First-principles data

Compound  System  Theory  La 6s contribution to the orbital from which the electron is removed in vertical ionisation [%]  Portion of the vertically ionised orbital falling outside the shells occupied in the free atoms [%]  rms radius of the orbital vacated by ionization without geometry relaxation [angstrom]
gaseous LaO  name: lanthanum monoxide  ωB97M-V//ωB97X-D3(BJ)  85  12  2.5